Calculated properties

Q: What does harmonic transition-state theory on RPBE//rev-vdW-DF2 give for the reaction N2H4* → 2 NH2* on Ru(0001) precovered with 1.9 (MeCp) per nm² (periodic surface cell of 1.59 square nanometres)?
A: The log10(kf/s⁻¹) at 200 °C is 8.3, the log10(kf/s⁻¹) at 300 °C is 9.0, the log10(kf/s⁻¹) at 400 °C is 9.5 and the log10 of the reverse rate coefficient in s⁻¹ per surface site at 300 °C, for unit coverages of the reacting species is -4.9.

Task: estimate the harmonic transition-state theory on rev-vdW-DF2 result for the elementary step CH3C(O)O* + O* → CH2C(O)O* + OH* on Rh(100) (remark: this method missed its lab check on barriers).
Answer: log10 k_fwd (s⁻¹ per site, unit coverages) at 200 °C 1.8, log10 k_fwd (s⁻¹ per site, unit coverages) at 300 °C 3.3, log10 k_fwd (s⁻¹ per site, unit coverages) at 400 °C 4.4 and log10 of the reverse rate coefficient in s⁻¹ per surface site at 300 °C, for unit coverages of the reacting species 4.9

Task: estimate the harmonic transition-state theory on optB88-vdW//rev-vdW-DF2 result for the reaction NH3* + O* → NH2* + OH* on Ir(111) precovered with 6.8 CN per nm² (periodic surface cell of 1.03 square nanometres) (remark: the same calculation in rev-vdW-DF2 missed its lab check on clean surfaces' barriers; the layer rearranges into a higher form than its reference, and a lower one may exist; the search may have missed a lower arrangement of the layer).
Answer: log10 k_fwd (s⁻¹ per site, unit coverages) at 200 °C -1.6, log10 k_fwd (s⁻¹ per site, unit coverages) at 300 °C 1.1, log10 k_fwd (s⁻¹ per site, unit coverages) at 400 °C 3.0 and log10 of the reverse rate coefficient in s⁻¹ per surface site at 300 °C, for unit coverages of the reacting species 9.5